Simulation summary

1. FeZrF$_6$ in P$\bar{1}$: r²SCAN+U computed band gap 3.22 eV